DFT results

Q: What does HISS give for a dangling bond of Si3≡C• type near the SiO2 interface with both polar faces of 4H-SiC (model 2) (depth 0.9 Å in the 4H-SiC, SiO2 on C-face (000-1), interface 2) (remark: one site in one model; the same calculation in HSE06 failed its lab check)?
A: The Et − Ev (0/-1), 4H-SiC is 2.20 eV.